{"formula": "Sc6IrSb2", "sg": "P31m, no. 157", "case": "neutral Sb-on-Sc antisite defect (11-fold site), 27 atoms per supercell", "xc": "HSE06", "near-Fermi-level density of states (DOS, window half-width ≈ 0.4 eV) [states/eV per atom]": 0.589}
{"formula": "L10 VIr(101) surface", "case": "17.4-Å-thick slab", "xc": "HSE06", "calculated E_gap [eV]": 0.00}
{"formula": "CuZn2GaTe4", "sg": "I-42m", "case": "As substituting for Te, 1 in 20", "xc": "PBEsol", "remark": "doubtful", "energy of substitution [eV]": 0.67}
{"formula": "Ir2PdSn4", "sg": "R-3m, no. 166", "case": "Zn-for-Sn substitution (6-fold site), substituted fraction x = 1/16", "xc": "optB88-vdW", "near-Fermi-level density of states (DOS, window half-width ≈ 0.4 eV) [states/eV per atom]": 0.445}
{"formula": "Pd2PtGe2(010) surface", "sg": "Cmc21, no. 36", "case": "6.8-Å-thick slab", "xc": "PBEsol", "WF [eV]": 4.58}
{"formula": "Ti6In6PN2", "sg": "C2/m, no. 12", "xc": "r2SCAN", "N–neighbour distance averaged over the 6 closest atoms [Å]": 2.122, "P–neighbour distance averaged over the 6 closest atoms [Å]": 2.345}
{"formula": "ScAgTe2", "sg": "P-421m", "case": "(001) surface, 9.1 Å film", "xc": "HSE06", "valence band maximum below the vacuum level [eV]": 5.81}
{"formula": "Sc2GaAlN4", "sg": "Pm, no. 6", "case": "neutral N vacancy defect (next to 1 Al, 2 Ga and 1 Sc), 32-atom host supercell, chemical potentials taken from the elemental phases", "xc": "HSE06", "remark": "doubtful: it includes the strain energy of another functional's geometry", "formation energy E_f [eV]": 3.77}
{"formula": "BaZn2AlSn(100) surface", "sg": "I4mm, no. 107", "case": "11.5-Å-thick slab", "xc": "PET-MAD-S 1.6 (machine-learned potential)", "specific surface energy [J/m²]": 0.78}
{"formula": "ordered In1.5Al0.5O3", "sg": "P-6m2, no. 187", "xc": "GW (G0W0 from r²SCAN)", "calculated max. energy gap near E_F [eV]": 2.771, "calculated energy of the lowest unoccupied state relative to the highest occupied state [eV]": 2.771}
{"formula": "Sn6PbGeSi4", "sg": "C222, no. 21", "xc": "HSE06", "remark": "doubtful: it includes the strain energy of another functional's geometry", "ΔH_f [eV atom⁻¹]": 0.16}
{"formula": "Nb3Ru4Cu(100) surface", "sg": "I4/mmm, no. 139", "case": "8.8-Å-thick slab", "xc": "HSE06", "remark": "doubtful: it includes the strain energy of another functional's geometry", "specific surface energy [J/m²]": 2.70}
{"formula": "La3RhSe2", "sg": "I4/mmm, no. 139", "xc": "PBEsol", "ΔH_f [eV atom⁻¹]": -1.50}
{"formula": "α-RuP4(010) surface", "case": "9.3-Å-thick slab", "xc": "r²SCAN+rVV10", "remark": "doubtful: it includes the strain energy of another functional's geometry", "specific surface energy [J/m²]": 2.15}
{"formula": "Ta4Rh3", "sg": "P6/mmm, no. 191", "case": "neutral Rh vacancy defect, 28-site supercell, μ_Rh at the Rh-rich limit", "xc": "r²SCAN+SOC", "remark": "doubtful: it includes the strain energy of another functional's geometry", "formation energy E_f [eV]": 3.30}
{"formula": "TaWMo2N4", "sg": "C2, no. 5", "case": "neutral Ta-on-Mo antisite defect (site 2 of 2), 24-atom host supercell, chemical potentials taken from the elemental phases", "xc": "optB88-vdW", "remark": "doubtful: it includes the strain energy of another functional's geometry", "formation energy E_f [eV]": -1.69}